{"formula": "Si₂OSe₃", "sg": "P4̄n2, tetragonal", "xc": "DFT-r2SCAN", "B_0 [GPa]": 17}
{"formula": "Pb₆La₂HfSn₂Te₁₃", "sg": "P1̄, triclinic", "case": "(0 1 3̄) facet", "xc": "r²SCAN+rVV10", "surface energy σ [J/m^2]": 0.38}
{"formula": "AlV3Mo6S18", "sg": "P63/mmc", "xc": "DFT-r2SCAN", "theoretical band gap [eV]": 0.00}
{"formula": "SrLaMgPN₄", "sg": "I4̄, tetragonal", "xc": "DFT-HSE06", "theoretical band gap [eV]": 3.64}
{"formula": "Pa₃GeSe₂", "sg": "Immm, orthorhombic", "xc": "r²SCAN+D4", "ρ [g cm⁻³]": 10.71, "energy relative to the most stable decomposition products [meV per atom]": 8, "density of states at the Fermi level [per eV per atom]": 1.22}
{"formula": "La2BiN", "sg": "P4/nmm", "xc": "r²SCAN+rVV10", "ρ [g cm⁻³]": 7.57, "energy relative to the most stable decomposition products [meV per atom]": -47, "cohesive energy [eV atom⁻¹]": 5.47, "density of states at the Fermi level [per eV per atom]": 0.06}
{"formula": "SrNb₆O₁₆ (strontium niobium oxide)", "sg": "Amm2, orthorhombic", "xc": "r²SCAN+rVV10", "formation energy per atom [eV atom⁻¹]": -3.00}
{"formula": "KSr₄GaAs₂Te₃", "sg": "P4₂/m, tetragonal", "xc": "DFT-HSE06", "theoretical band gap [eV]": 2.04}
{"formula": "In3GaSe3", "sg": "Pnnm", "xc": "DFT-HSE06", "theoretical direct gap E_g^dir [eV]": 1.04, "theoretical E_g (with SOC) [eV]": 1.02, "ρ [g cm⁻³]": 5.58, "energy relative to the most stable decomposition products [meV per atom]": 45}
{"formula": "Pd₇SbAs₂", "sg": "I4/mmm, tetragonal", "xc": "DFT-r2SCAN", "net magnetic moment μ [μB/atom]": 0.00}
{"formula": "intermetallic Cu₂PtGa", "sg": "P4/mmm, tetragonal", "case": "(2 1 2) facet", "xc": "r²SCAN+rVV10", "surface energy σ [J/m^2]": 1.73}
{"formula": "ThHf2O6", "sg": "C2/m", "xc": "DFT-r2SCAN", "formation energy per atom [eV atom⁻¹]": -3.87}
{"formula": "Ti₃W₄C₇ (titanium tungsten carbide)", "sg": "R3, rhombohedral", "xc": "DFT-r2SCAN", "mean atomic volume [Å3/atom]": 10.2}
{"formula": "Sr2Ta2O7", "sg": "Fd-3m", "xc": "DFT-r2SCAN", "elastic shear modulus [GPa]": 105, "Young's modulus E [GPa]": 260}
{"formula": "Na₂BaO₂ (sodium barium oxide)", "sg": "P3̄m1, trigonal", "xc": "r²SCAN+rVV10", "mean atomic volume [Å3/atom]": 16.6}
{"formula": "MgMo₂O₇ (magnesium molybdenum oxide)", "sg": "Pa3̄, cubic", "xc": "DFT-r2SCAN", "net magnetic moment μ [μB/atom]": 0.00}